Computed values

ωB97M-V//ωB97X-D3(BJ) run on gaseous Ga(OiPr)2, name: diisopropoxogallium finished: change in the cation's energy on relaxing from the neutral's geometry = -1.07 eV, change in the anion's energy on relaxing from the neutral's geometry = -0.81 eV
ωB97M-V//ωB97X-D3(BJ) run on gaseous AlCl(SH), name: chloro(sulfanyl)aluminium finished: change in the cation's energy on relaxing from the neutral's geometry = -0.88 eV, change in the anion's energy on relaxing from the neutral's geometry = -0.48 eV
ωB97M-V//ωB97X-D3(BJ) run on gaseous AlH3(OH2), name: aquatrihydridoaluminium finished: change in the cation's energy on relaxing from the neutral's geometry = -1.13 eV
ωB97M-V//ωB97X-D3(BJ) run on gaseous GeH2(SiH3), name: dihydrido(silyl)germanium finished: change in the cation's energy on relaxing from the neutral's geometry = -0.71 eV, change in the anion's energy on relaxing from the neutral's geometry = -0.73 eV
ωB97M-V//ωB97X-D3(BJ) run on gaseous SiFClBr2, name: dibromochlorofluorosilane finished: change in the cation's energy on relaxing from the neutral's geometry = -0.54 eV
ωB97M-V//ωB97X-D3(BJ) run on gaseous TiCl2Br2, name: dibromodichlorotitanium finished: change in the cation's energy on relaxing from the neutral's geometry = -0.49 eV, change in the anion's energy on relaxing from the neutral's geometry = -0.53 eV
ωB97M-V//ωB97X-D3(BJ) run on gaseous AlCl3, name: aluminium trichloride finished: change in the cation's energy on relaxing from the neutral's geometry = -0.49 eV, change in the anion's energy on relaxing from the neutral's geometry = -1.17 eV
ωB97M-V//ωB97X-D3(BJ) run on gaseous SeBr, name: selenium monobromide finished: change in the cation's energy on relaxing from the neutral's geometry = -0.09 eV, change in the anion's energy on relaxing from the neutral's geometry = -0.11 eV
ωB97M-V//ωB97X-D3(BJ) run on gaseous TaCl4(OiPr), name: tetrachloro(isopropoxo)tantalum finished: change in the cation's energy on relaxing from the neutral's geometry = -1.14 eV, change in the anion's energy on relaxing from the neutral's geometry = -0.30 eV
ωB97M-V//ωB97X-D3(BJ) run on gaseous GeCl2(PH3), name: dichloro(phosphine)germanium finished: change in the cation's energy on relaxing from the neutral's geometry = -0.62 eV
ωB97M-V//ωB97X-D3(BJ) run on gaseous Ru(PhEt)(dmbd), name: (2,3-dimethylbutadiene)(ethylbenzene)ruthenium finished: change in the cation's energy on relaxing from the neutral's geometry = -0.62 eV
ωB97M-V//ωB97X-D3(BJ) run on gaseous SiCl(NMe2)3, name: chlorotris(dimethylamino)silane finished: change in the cation's energy on relaxing from the neutral's geometry = -0.68 eV
ωB97M-V//ωB97X-D3(BJ) run on gaseous pyrrole finished: change in the cation's energy on relaxing from the neutral's geometry = -0.20 eV
ωB97M-V//ωB97X-D3(BJ) run on gaseous PtO, name: platinum monoxide finished: change in the cation's energy on relaxing from the neutral's geometry = 0.00 eV, change in the anion's energy on relaxing from the neutral's geometry = -0.02 eV
ωB97M-V//ωB97X-D3(BJ) run on gaseous HfCl(OH)3, name: chlorotrihydroxohafnium finished: change in the cation's energy on relaxing from the neutral's geometry = -0.62 eV
ωB97M-V//ωB97X-D3(BJ) run on gaseous InCl2(NSi2H6), name: dichloro(disilylamido)indium (remark: the ion is at best metastable) finished: change in the cation's energy on relaxing from the neutral's geometry = -0.67 eV
ωB97M-V//ωB97X-D3(BJ) run on gaseous FeI, name: iron monoiodide (remark: a ground state's spin is unsure) finished: change in the cation's energy on relaxing from the neutral's geometry = -0.12 eV, change in the anion's energy on relaxing from the neutral's geometry = -0.05 eV
ωB97M-V//ωB97X-D3(BJ) run on gaseous HfF4(AsH3), name: (arsine)tetrafluorohafnium finished: change in the cation's energy on relaxing from the neutral's geometry (the cation is in loosely held pieces) = -1.82 eV
ωB97M-V//ωB97X-D3(BJ) run on gaseous AlMe2(NMe3), name: dimethyl(trimethylamine)aluminium finished: change in the cation's energy on relaxing from the neutral's geometry = -1.01 eV
ωB97M-V//ωB97X-D3(BJ) run on gaseous Ni(EtCp)(OH), name: (ethylcyclopentadienyl)(hydroxo)nickel (remark: spin-contaminated) finished: change in the cation's energy on relaxing from the neutral's geometry = -0.25 eV
ωB97M-V//ωB97X-D3(BJ) run on gaseous ZnEt(NEt2), name: (diethylamido)(ethyl)zinc finished: change in the cation's energy on relaxing from the neutral's geometry = -0.19 eV
ωB97M-V//ωB97X-D3(BJ) run on gaseous FeMe, name: methyliron finished: change in the cation's energy on relaxing from the neutral's geometry = -0.01 eV, change in the anion's energy on relaxing from the neutral's geometry = -0.05 eV
ωB97M-V//ωB97X-D3(BJ) run on gaseous InMe(dmp), name: (3-dimethylaminopropyl)(methyl)indium finished: change in the cation's energy on relaxing from the neutral's geometry = -1.06 eV, change in the anion's energy on relaxing from the neutral's geometry = -0.46 eV
ωB97M-V//ωB97X-D3(BJ) run on gaseous Ni(acac)2, name: bis(acetylacetonato)nickel (remark: a ground state's spin is unsure; spin-contaminated) finished: change in the cation's energy on relaxing from the neutral's geometry = -0.13 eV, change in the anion's energy on relaxing from the neutral's geometry = -0.48 eV
ωB97M-V//ωB97X-D3(BJ) run on gaseous Nb(NtBu)Cl3, name: (tert-butylimido)trichloroniobium finished: change in the cation's energy on relaxing from the neutral's geometry = -0.51 eV, change in the anion's energy on relaxing from the neutral's geometry = -0.57 eV
ωB97M-V//ωB97X-D3(BJ) run on gaseous AlF(OH), name: fluoro(hydroxo)aluminium finished: change in the cation's energy on relaxing from the neutral's geometry = -0.90 eV, change in the anion's energy on relaxing from the neutral's geometry = -0.25 eV
ωB97M-V//ωB97X-D3(BJ) run on gaseous Hf(SH)2, name: bis(sulfanyl)hafnium finished: change in the cation's energy on relaxing from the neutral's geometry = -0.40 eV, change in the anion's energy on relaxing from the neutral's geometry = -0.10 eV
ωB97M-V//ωB97X-D3(BJ) run on gaseous OsOF3, name: trifluorooxoosmium finished: change in the cation's energy on relaxing from the neutral's geometry = -0.87 eV, change in the anion's energy on relaxing from the neutral's geometry = -0.41 eV
ωB97M-V//ωB97X-D3(BJ) run on gaseous Al(OMe)3, name: trimethoxoaluminium finished: change in the cation's energy on relaxing from the neutral's geometry (the cation is rearranged) = -1.28 eV
ωB97M-V//ωB97X-D3(BJ) run on gaseous SnH2(py), name: dihydrido(pyridine)tin finished: change in the cation's energy on relaxing from the neutral's geometry = -0.59 eV, change in the anion's energy on relaxing from the neutral's geometry = -0.27 eV
ωB97M-V//ωB97X-D3(BJ) run on gaseous BMe(OMe), name: methoxo(methyl)boron finished: change in the cation's energy on relaxing from the neutral's geometry = -1.70 eV
ωB97M-V//ωB97X-D3(BJ) run on gaseous SrI2, name: strontium diiodide finished: change in the cation's energy on relaxing from the neutral's geometry (the cation is rearranged) = -1.14 eV, change in the anion's energy on relaxing from the neutral's geometry = -0.22 eV